{"formula": "trigonal MgTiPd2Ga2", "sg": "P-3m1, trigonal", "xc": "r²SCAN", "Mg-site Vzz [×10²¹ V/m²]": -1.18, "(Vxx − Vyy)/Vzz at the Mg site": 0.00, "unsigned quadrupole coupling constant (QCC) of Mg [MHz]": 5.69, "highest Mg NQR frequency [MHz]": 1.71, "Ti-site Vzz [×10²¹ V/m²]": -1.12, "(Vxx − Vyy)/Vzz at the Ti site": 0.00}